Simulation summary

At the ωB97M-V/SMD//B3LYP-D4 level, the intermediate in the aqueous cleavage of the Si-C bond of SiF3-CH2Si(OH)3 (a cluster model of SiC or SiCO) by water (3 further explicit waters, in pure water, associative path; at this point: adduct) shows a Si-C Wiberg bond order (bond to the leaving group) of 0.76, an intrinsic atomic orbital charge on the central Si of 1.94 e, an intrinsic atomic orbital charge on the leaving C of -1.20 e and a Si-O Wiberg bond order (new bond) of 0.55.

At the ωB97M-V/SMD//B3LYP-D4 level, the first intermediate in the aqueous oxidation of the Si-C bond of SiF3-CH2SiH3 (a cluster model of SiC or SiCO) by HO2⁻ (3 further explicit waters, etchant at 1 mol/L, multistep oxidation; at this point: adduct) shows a Si-C Wiberg bond order (bond to the leaving group) of 0.74, an intrinsic atomic orbital charge on the central Si of 1.91 e, an intrinsic atomic orbital charge on the leaving C of -1.12 e and a Si-O Wiberg bond order (new bond) of 0.52.

At the ωB97M-V/SMD//B3LYP-D4 level, the second transition state in the aqueous cleavage of the Si-C bond of Si(OH)2F-CH3 (a cluster model of a low-k organosilicate) by two HF (3 further explicit waters, etchant at 1 mol/L, its parts already together, associative path; at this point: Si-F forms and 2 H transfers) shows a Si-C Wiberg bond order (bond to the leaving group) of 0.80, an intrinsic atomic orbital charge on the central Si of 1.88 e, an intrinsic atomic orbital charge on the leaving C of -0.93 e and a Si-F Wiberg bond order (forming bond) of 0.14.

At the ωB97M-V/SMD//B3LYP-D4 level, the second transition state in the aqueous cleavage of the Si-C bond of SiF3-CH2F (a cluster model of a low-k film, as made or after a plasma) by F⁻ (3 further explicit waters, etchant at 1 mol/L, associative path; at this point: Si-O forms) shows a Si-C Wiberg bond order (bond to the leaving group) of 0.73, an intrinsic atomic orbital charge on the central Si of 1.93 e, an intrinsic atomic orbital charge on the leaving C of -0.38 e and a Si-O Wiberg bond order (forming bond) of 0.08.

According to ωB97M-V/SMD//B3LYP-D4, the first TS of aqueous Si–C bond scission in the low-k OSG cluster model Si(OH)2F–CH3 by the NH2O⁻ anion (3 further explicit waters, etchant at 1 mol/L, associative path; at this point: Si-O forms) has a Si-C Wiberg bond order (bond to the leaving group) of 0.78, an intrinsic atomic orbital charge on the central Si of 1.86 e, an intrinsic atomic orbital charge on the leaving C of -0.95 e and a Si-O Wiberg bond order (forming bond) of 0.12.

At the ωB97M-V/SMD//B3LYP-D4 level, the first intermediate in the aqueous cleavage of the Si-C bond of SiF3-CH2NH2 (a cluster model of a low-k film, as made or after a plasma) by HF2⁻ (3 further explicit waters, etchant at 1 mol/L, associative path; at this point: adduct) shows a Si-C Wiberg bond order (bond to the leaving group) of 0.72, an intrinsic atomic orbital charge on the central Si of 1.97 e and an intrinsic atomic orbital charge on the leaving C of -0.60 e.

According to ωB97M-V/SMD//B3LYP-D4, the intermediate in the aqueous cleavage of the Si-C bond of SiF3-CH2OH (a cluster model of a low-k film, as made or after a plasma) by water (3 further explicit waters, in pure water, associative path; at this point: adduct) has a Si-C Wiberg bond order (bond to the leaving group) of 0.74, an intrinsic atomic orbital charge on the central Si of 1.90 e, an intrinsic atomic orbital charge on the leaving C of -0.49 e and a Si-O Wiberg bond order (new bond) of 0.67.

According to ωB97M-V/SMD//B3LYP-D4, the first intermediate in the aqueous cleavage of the Si-C bond of SiF3-CF3 (a cluster model of a low-k film, as made or after a plasma) by HF2⁻ (3 further explicit waters, etchant at 1 mol/L, associative path; at this point: adduct) has a Si-C Wiberg bond order (bond to the leaving group) of 0.62, an intrinsic atomic orbital charge on the central Si of 1.94 e and an intrinsic atomic orbital charge on the leaving C of 0.54 e.

According to ωB97M-V/SMD//B3LYP-D4, the second transition state in the aqueous cleavage of the Si-C bond of Si(OH)3-CH2F (a cluster model of a low-k film, as made or after a plasma) by HF2⁻ (3 further explicit waters, etchant at 1 mol/L, associative path; at this point: Si-C breaks and H transfer) has a Si-C Wiberg bond order (bond to the leaving group) of 0.31, an intrinsic atomic orbital charge on the central Si of 1.88 e and an intrinsic atomic orbital charge on the leaving C of -0.42 e.